Calculated properties

At the DFT (r2SCAN) level, the (110) surface of Nb36O37 (Cmmm) shows a surface energy of 2.06 J/m2.
According to DFT (r2SCAN), K2ZnSnO3 (P2_13, No. 198) has an energy of formation of -1.52 eV/atom.
According to DFT (r2SCAN), CaYFeNbO6 (P2_1, No. 4) has a shear modulus of 65 GPa and a Young's modulus of 171 GPa.
According to r²SCAN+rVV10, RuSn2H6 (Fm-3m, No. 225) has a net moment of 0.00 μB/atom.
At the DFT (r2SCAN) level, Hf2Ti6N8Te (I4/mmm, No. 139) shows a density of 7.48 g/cm³, an energy above competing phases of 52 meV/atom, a cohesive energy of 6.60 eV/atom and a states at Fermi level of 0.37 per eV per atom.
At the hybrid DFT (HSE06) level, Y2BeAl2O7 (P-42_1m, No. 113) shows a calculated least direct gap of 6.08 eV.
At the DFT (r2SCAN) level, Zr7C6 (R-3m, No. 166) shows a calculated band gap of 0.00 eV.
At the r²SCAN+rVV10 level, BeWH4CO4 (F-43m, No. 216) shows a density of 3.76 g/cm³, an energy above competing phases of 46 meV/atom and a cohesive energy of 5.17 eV/atom.
At the DFT (r2SCAN) level, Hf3SnO7 (Pca2_1, No. 29) shows a shear modulus of 73 GPa and a Young's modulus of 171 GPa.
At the evGW0 from r²SCAN level, Ge11Si5O32 (Cmmm) shows a least direct gap by evGW0 of 5.16 eV.
At the the study of a defect (r²SCAN+rVV10, along one configuration coordinate) level, Ni on Cu's site in LiCuAl2Te4 (I-4) shows a room-temperature width of the acceptor's emission band of 0.25 eV and a defect's Huang-Rhys factor of 9.0.
According to BEEF-vdW, on RPBE's structures, a (0001) slab of Hf2Zr2Hg2C3 (P-3m1, No. 164) (slab: large) has an adsorption energy of O by BEEF-vdW of 1.47 eV.
At the r²SCAN+rVV10 level, lead diselenide (I4/mcm, No. 140) shows a net moment of 0.00 μB/atom.
At the r²SCAN+rVV10 level, Pt2Bi (P6_3/mmc, No. 194) shows a calculated band gap of 0.00 eV.
At the DFT (r2SCAN) level, Ag3CdAl2 (P3m1) shows an energy of formation of 0.00 eV/atom.
According to DFT (r2SCAN), a (10-13) slab of HoScB4 (P6/mmm, No. 191) has a surface energy of 2.47 J/m2.